## orthorhombic MoNbPd₄ in Pmmm
DFT (PBEsol) results
remark: without LO-TO splitting
highest optical phonon frequency at Γ: 221 cm-1

## hexagonal SnFe₃Ge₂ in P6/mmm
DFT (r2SCAN) results
remark: without LO-TO splitting
highest optical phonon frequency at Γ: 300 cm-1